Simulation summary

| compound | space group | system | method | result |
|---|---|---|---|---|
| MnNiO₂ | Cmmm | with the lattice vectors of MgNiO₂ | DFT (r2SCAN) | density of states within about 0.4 eV of the Fermi level 0.466 states/eV per atom; spin polarisation near the Fermi level 19.83 %; highest zone-centre vibration of the computed cell 558.3 cm⁻¹; largest spin moment on one atom 4.210 μB |
| SrAgIn | Imm2 | -2.25% equibiaxial strain in (001), other strain components zero | DFT (r2SCAN) | mean distance to the nearest neighbour 3.004 Å; shortest distance from Ag to its first shell of neighbours 2.826 Å; longest distance from Ag to its first shell of neighbours 3.585 Å |